Simulation summary

## Ag3SiSe4 [I-42m, No. 121]
r2SCAN+rVV10 results
Im ε_inter at ħω = 3 eV: 2.5
Im ε_inter at ħω = 5 eV: 8.8

## AlZn2SrGe [Imm2, No. 44]
DFT-r2SCAN results
Im ε_inter at ħω = 3 eV: 18
Im ε_inter at ħω = 5 eV: 6.4

## Au3Pd2Ca4 [P-3m1, No. 164]
DFT-r2SCAN results
Im ε_inter at ħω = 3 eV: 5.6
Im ε_inter at ħω = 5 eV: 5.2

## SrIr6Si4 [P-6m2]
DFT-r2SCAN results
Im ε_inter at ħω = 0.5 eV: 32
Im ε_inter at ħω = 0.75 eV: 28
Im ε_inter at ħω = 1 eV: 24
Im ε_inter at ħω = 1.25 eV: 26
Im ε_inter at ħω = 1.5 eV: 24
Im ε_inter at ħω = 2 eV: 22

## AlSc3 [P63/mmc, No. 194]
DFT-r2SCAN results
Im ε_inter at ħω = 3 eV: 12
Im ε_inter at ħω = 5 eV: 5.9

## Al6Ga2Ni [P-62m, No. 189]
DFT-r2SCAN results
Im ε_inter at ħω = 3 eV: 24
Im ε_inter at ħω = 5 eV: 4.1

## Ni3Pr2Ge5 [Ibam, No. 72]
DFT-r2SCAN results
Im ε_inter at ħω = 0.5 eV: 77
Im ε_inter at ħω = 0.75 eV: 56
Im ε_inter at ħω = 1 eV: 34
Im ε_inter at ħω = 1.25 eV: 26
Im ε_inter at ħω = 1.5 eV: 23
Im ε_inter at ħω = 2 eV: 20

## SnLa4PS2 [P2/m, No. 10]
r2SCAN+rVV10 results
Im ε_inter at ħω = 0.5 eV: 7.9
Im ε_inter at ħω = 0.75 eV: 6.5
Im ε_inter at ħω = 1 eV: 8.8
Im ε_inter at ħω = 1.25 eV: 9.3
Im ε_inter at ħω = 1.5 eV: 8.9
Im ε_inter at ħω = 2 eV: 7.1

## Hf2NiPt5 [Pbam]
DFT-r2SCAN results
Im ε_inter at ħω = 0.5 eV: 0.75
Im ε_inter at ħω = 0.75 eV: 1.9
Im ε_inter at ħω = 1 eV: 6.2
Im ε_inter at ħω = 1.25 eV: 18
Im ε_inter at ħω = 1.5 eV: 30
Im ε_inter at ħω = 2 eV: 35

## Ca2Pd3As5 [Ibam]
DFT-r2SCAN results
Im ε_inter at ħω = 0.5 eV: 72
Im ε_inter at ħω = 0.75 eV: 36
Im ε_inter at ħω = 1 eV: 31
Im ε_inter at ħω = 1.25 eV: 25
Im ε_inter at ħω = 1.5 eV: 25
Im ε_inter at ħω = 2 eV: 15

## IrMnHf2 [P4/mmm, No. 123]
DFT-r2SCAN results
Im ε_inter at ħω = 3 eV: 23
Im ε_inter at ħω = 5 eV: 9.9

## CuAsO3 [R-3]
DFT-r2SCAN results
Im ε_inter at ħω = 3 eV: 4.1
Im ε_inter at ħω = 5 eV: 1.8

## Sn4Ni3 [C2/m, No. 12]
DFT-r2SCAN results
Im ε_inter at ħω = 0.5 eV: 56
Im ε_inter at ħω = 0.75 eV: 46
Im ε_inter at ħω = 1 eV: 32
Im ε_inter at ħω = 1.25 eV: 28
Im ε_inter at ħω = 1.5 eV: 27
Im ε_inter at ħω = 2 eV: 21

## La2SiAs [Cmcm, No. 63]
r2SCAN+rVV10 results
Im ε_inter at ħω = 0.5 eV: 15
Im ε_inter at ħω = 0.75 eV: 13
Im ε_inter at ħω = 1 eV: 14
Im ε_inter at ħω = 1.25 eV: 16
Im ε_inter at ħω = 1.5 eV: 11
Im ε_inter at ħω = 2 eV: 10

## Ir2NiMgB [P4/mmm, No. 123]
DFT-r2SCAN results
Im ε_inter at ħω = 3 eV: 16
Im ε_inter at ħω = 5 eV: 7.6

## Mn2YP2 [I4/mmm, No. 139]
DFT-r2SCAN results
Im ε_inter at ħω = 0.5 eV: 46
Im ε_inter at ħω = 0.75 eV: 39
Im ε_inter at ħω = 1 eV: 29
Im ε_inter at ħω = 1.25 eV: 25
Im ε_inter at ħω = 1.5 eV: 25
Im ε_inter at ħω = 2 eV: 17

## PdMg2Y [Cmcm, No. 63]
DFT-r2SCAN results
Im ε_inter at ħω = 0.5 eV: 84
Im ε_inter at ħω = 0.75 eV: 59
Im ε_inter at ħω = 1 eV: 38
Im ε_inter at ħω = 1.25 eV: 28
Im ε_inter at ħω = 1.5 eV: 24
Im ε_inter at ħω = 2 eV: 17

## Bi4In2SrBa2 [C2/m, No. 12]
r2SCAN+rVV10 results
Im ε_inter at ħω = 3 eV: 18
Im ε_inter at ħω = 5 eV: 5.7

## Sc4NCl6 [Pbam, No. 55]
DFT-r2SCAN results
Im ε_inter at ħω = 0.5 eV: 3.6
Im ε_inter at ħω = 0.75 eV: 4.7
Im ε_inter at ħω = 1 eV: 2.1
Im ε_inter at ħω = 1.25 eV: 2.2
Im ε_inter at ħω = 1.5 eV: 3.1
Im ε_inter at ħω = 2 eV: 7.7

## Ta2ZrSi [Cmcm, No. 63]
DFT-r2SCAN results
Im ε_inter at ħω = 0.5 eV: 52
Im ε_inter at ħω = 0.75 eV: 41
Im ε_inter at ħω = 1 eV: 39
Im ε_inter at ħω = 1.25 eV: 33
Im ε_inter at ħω = 1.5 eV: 27
Im ε_inter at ħω = 2 eV: 23

## Zn3Au2NiHf3 [P-62m, No. 189]
DFT-r2SCAN results
Im ε_inter at ħω = 0.5 eV: 49
Im ε_inter at ħω = 0.75 eV: 41
Im ε_inter at ħω = 1 eV: 25
Im ε_inter at ħω = 1.25 eV: 21
Im ε_inter at ħω = 1.5 eV: 28
Im ε_inter at ħω = 2 eV: 26

## W5V4Ta2 [P-1, No. 2]
DFT-r2SCAN results
Im ε_inter at ħω = 0.5 eV: 102
Im ε_inter at ħω = 0.75 eV: 45
Im ε_inter at ħω = 1 eV: 30
Im ε_inter at ħω = 1.25 eV: 25
Im ε_inter at ħω = 1.5 eV: 26
Im ε_inter at ħω = 2 eV: 24

## AgPd3Ba2Sb4 [P-4m2, No. 115]
r2SCAN+rVV10 results
Im ε_inter at ħω = 3 eV: 9.5
Im ε_inter at ħω = 5 eV: 7.3

## ScCu2Bi2O4Te2 [I4/mmm, No. 139]
r2SCAN+rVV10 results
Im ε_inter at ħω = 0.5 eV: 3.7
Im ε_inter at ħω = 0.75 eV: 3.3
Im ε_inter at ħω = 1 eV: 4.0
Im ε_inter at ħω = 1.25 eV: 5.1
Im ε_inter at ħω = 1.5 eV: 2.9
Im ε_inter at ħω = 2 eV: 1.8